Within optB88-vdW, InGa2Al2As5 (I-4m2) (remark: doubtful: it includes the strain energy of another functional's geometry) is found to have a formation enthalpy of -0.39 eV/atom.